Simulation summary

Within HSE06+BSE, As2 Na1 O7 Sc1 [C2, No. 5] is found to have a binding energy of the lowest direct exciton of 1.054 eV, an energy of the lowest bright exciton of 4.798 eV and a refractive index at 589 nm with excitons of 1.881.
Within HSE06, O4 Pb3 [Pbam, No. 55] (3 GPa) is found to have a lattice constant a of 6.800 Å, a lattice constant b of 9.786 Å, a lattice constant c of 3.404 Å, a density of 10.05 g/cm³, a mean distance to the nearest neighbour of 2.202 Å and a shortest distance from Pb to its first shell of neighbours of 2.132 Å. Experimentally, O4 Pb3 (P42/mbc) at ambient pressure has a density of 9.05 g/cm³ (powder).
Br1 Cu1 I1 Na1 [P3m1, No. 156] was studied in HSE06, where its formation energy equals -1.03 eV/atom.
Within r2SCAN+rVV10, Ca1 Cd2 O3 [Cmmm, No. 65] (remark: doubtful: it includes the strain energy of another functional's geometry) is found to have a formation energy of -1.62 eV/atom.
Within MACE-MPA-0 (machine-learned potential), Ba3La6CoRu2 [P-31m] is found to have a formation energy of -0.14 eV/atom.
Within rev-vdW-DF2, 1T-CrTe₂ [P3̄m1, No. 164] (constrained to the NbTe₂ lattice) is found to have a density of states within about 0.2 eV of the Fermi level of 0.579 states/eV per atom, a mean Fermi velocity of 4.042 10⁵ m/s, a spin polarisation near the Fermi level of 57.03 % and a largest spin moment on one atom of 2.665 μB.
P [P42/mnm] was studied in r2SCAN+rVV10, where its energy relative to the Pa-3 structure equals -341.8 meV/atom.
C2 Co1 La1 [P4/nmm, No. 129] (constrained to the ScCoC₂ lattice) was studied in r2SCAN, where its density of states within about 0.2 eV of the Fermi level equals 0.335 states/eV per atom.
Within optB86b-vdW, Os2 Sn1 Zr1 [Fm3̄m, No. 225] is found to have an elastic constant C44 of 112.4 GPa, a Poisson's ratio (Hill average) of 0.331, a longitudinal speed of sound in a polycrystal of 4.891 km/s, a transverse speed of sound in a polycrystal of 2.458 km/s and an elastic Debye temperature of 319.1 K.
Ge8 Mo1 Pt6 W1 [R3, No. 146] was studied in MACE-MPA-0 (machine-learned potential), where its formation energy equals -0.21 eV/atom.
Co3 Fe1 Mn1 Ni3 [P4mm, No. 99] (+3.6% (001) biaxial strain) was studied in PET-OMat-S (machine-learned potential), where its volume equals 11.4 Å³/atom.
CH₃N₃O₂S [P1̄, No. 2] was studied in rVV10 (remark: without LO-TO splitting), where its highest zone-center phonon frequency equals 3090 cm-1.
Ta4Ni [I4/m] was studied in r2SCAN, where its density equals 15.60 g/cm³, its mean distance to the nearest neighbour equals 2.750 Å, its lattice constant a equals 7.096 Å, its lattice constant c equals 3.309 Å and its mean distance from the Ni site to its 14 nearest neighbours equals 2.966 Å.
Within HSE06, Hg1 Mg1 Pd2 Sr1 [I4̄m2, No. 119] (constrained to the SrMgPd₂Zn lattice) is found to have a bulk modulus of 86 GPa.
Cd1 Mg1 O4 Zn2 [R3m, No. 160] (+2% axial strain in the [0001] direction) was studied in HSE06, where its calculated band gap equals 1.89 eV.
SiP2O6F2 [P-3] (+0.75% biaxial strain in the (0001) plane) was studied in HSE06+BSE, where its binding energy of the lowest direct exciton equals 1.418 eV and its refractive index at 589 nm with excitons equals 1.603.